Computed values

r²SCAN predicts that the CdCu₂GeTeSe₃ (100) surface [Cm] (remark: may be polar) has a surface energy of 0.43 J/m².
r²SCAN predicts that the (10-17) surface of Ta2Mo5 [R-3m] has a surface energy of 3.03 J/m².
r2SCAN+rVV10 gives the inverse spinel SnZn₂O₄ (101) surface [Imma] a surface energy of 1.39 J/m².
r2SCAN+rVV10 gives the Sc₂MgS₄ (311) surface [Fd3̄m] a surface energy of 0.94 J/m².